Simulation summary

ordered Mg₀.₂Cd₀.₈Se (I4̄m2)
functional: PET-OMAD-S (machine-learned potential)
lowest optical phonon at the zone centre (negative if imaginary): 32.84 cm⁻¹

Ba₂ZnPb (Fm3̄m)
functional: DFT (PBEsol)
lowest optical phonon at the zone centre (negative if imaginary): 55.01 cm⁻¹

Zn₅Cu₄ (I4/mmm)
functional: HSE06 hybrid DFT
lowest optical phonon at the zone centre (negative if imaginary): 82.34 cm⁻¹

CaLu₂AlO (P4/mmm)
functional: HSE06 hybrid DFT
lowest optical phonon at the zone centre (negative if imaginary): 96.40 cm⁻¹